Calculated properties

Crystal	Functional	Memory window [V]	log10 retention time (s)	log10 of the erase time in seconds
fourfold vacancy beside Si in HfO2, 5 nm on 3.5 nm of SiO2	VASP (PBEsol, Makov-Payne)	3.93	10.2	0.738